First-principles data

With r²SCAN, we obtain for Li2Ge2VB3O12 (space group I-4) a ρ of 3.36 g cm⁻³, an energy above the convex hull of competing phases of 25 meV per atom and a cohesive energy of 5.73 eV/atom.
Calculations on Sr3MgGe2O8 (space group P21/c) with r²SCAN yield a ρ of 4.88 g cm⁻³, an energy above the convex hull of competing phases of 14 meV per atom and a cohesive energy of 5.38 eV/atom.
With r²SCAN+rVV10, we obtain for ZrRb2S2F2 (space group C2/m) a ρ of 3.77 g cm⁻³, an energy above the convex hull of competing phases of -40 meV per atom and a cohesive energy of 4.85 eV/atom.
Calculations on Mg2Ac (space group P63/mmc) with r²SCAN yield a ρ of 4.98 g cm⁻³, an energy above the convex hull of competing phases of 12 meV per atom, a cohesive energy of 2.45 eV/atom and a DOS at the Fermi level of 1.01 per eV per atom.
Calculations on AlThLa2 (space group Cmcm) with r²SCAN yield a ρ of 7.41 g cm⁻³, an energy above the convex hull of competing phases of 79 meV per atom, a cohesive energy of 4.52 eV/atom and a DOS at the Fermi level of 1.06 per eV per atom.
Calculations on Au2Ba3F4 (space group Cmmm) with r²SCAN+rVV10 yield a ρ of 7.21 g cm⁻³, an energy above the convex hull of competing phases of 62 meV per atom, a cohesive energy of 4.97 eV/atom and a DOS at the Fermi level of 0.06 per eV per atom.
Calculations on InHgCl4 (space group P-1) with r²SCAN+rVV10 yield a ρ of 4.63 g cm⁻³, an energy above the convex hull of competing phases of 30 meV per atom and a cohesive energy of 2.63 eV/atom.
With r²SCAN, we obtain for TiUK2O6 (space group C2/m) a ρ of 5.55 g cm⁻³ and a cohesive energy of 5.89 eV/atom.